First-principles data

Task: estimate the DFT (PBEsol) result for Ga8PAs3Sb4 (R3m).
Answer: bulk modulus 60 GPa

Task: estimate the PET-OMAD-S+D3(BJ) (machine-learned potential) result for Ga5Al2PAs6 (R3m, #160).
Answer: bulk modulus 73 GPa

Q: What does MACE-MPA-0 (machine-learned potential) give for ScIr2Ga2 (I4/mmm, #139)?
A: The bulk modulus is 141 GPa.

Q: What does DFT (PBEsol) give for Cu4SnBi (F-43m, #216)?
A: The bulk modulus is 109 GPa.

Q: What does DFT (PBEsol) give for ScHfIr2 (P4/mmm)?
A: The bulk modulus is 189 GPa.

Task: estimate the PET-OMAD-S (machine-learned potential) result for B3AlAsSb3 (P3m1, #156).
Answer: bulk modulus 86 GPa

Task: estimate the BEEF-vdW result for Au2HgSiSSe3 (Cm, #8).
Answer: bulk modulus 13 GPa

Q: What does DFT (PBEsol) give for BaMgCu (P-6m2, #187)?
A: The bulk modulus is 27 GPa.

Task: estimate the SevenNet-l3i5 (machine-learned potential) result for Sc3Ir2In3 (P-62m, #189).
Answer: bulk modulus 94 GPa

Q: What does PET-OMAD-S (machine-learned potential) give for LaSc2Al3N6 (P3m1, #156)?
A: The bulk modulus is 198 GPa.

Q: What does PET-OMAD-S (machine-learned potential) give for Ru7Pt (P-6m2, #187)?
A: The bulk modulus is 313 GPa.

Task: estimate the DFT (PBEsol) result for In3Ga2AlP6 (P-4m2).
Answer: bulk modulus 75 GPa